formula; space group; case; functional; result
B2 C2 Y1; P4/mbm, tetragonal; -; PBEsol; "density 4.49 g/cm³; energy above competing phases -23 meV/atom; states at Fermi level 0.18 per eV per atom"
Ce2ThB6C3; R-3m; -; r2SCAN; volume 12.0 Å³ per atom
La1 P7; P2₁/c, monoclinic; Sr on the La site; r2SCAN, against HSE06's band edges; "defect's donor level, below the conduction-band bottom 1.21 eV; defect's acceptor level, above the valence-band top 0.23 eV; defect's deepest level, from the nearer band edge 0.23 eV"
Fe4 P2 Sc1; P4₂/mnm, tetragonal; -; r2SCAN; bulk modulus 127 GPa
trirutile Cr₂WO₆; -; (211) facet; r2SCAN+U; surface energy 1.53 J/m²
Al8 O14 Sn1; Pmc2₁, orthorhombic; -; HSE06; calculated band gap 2.76 eV
Au2 Ba1 In2; Pnma, orthorhombic; (001) facet; r2SCAN; work function 2.90 eV
elpasolite cesium sodium yttrium fluoride; Fm-3m, cubic; (210) facet; r2SCAN; surface energy 0.43 J/m²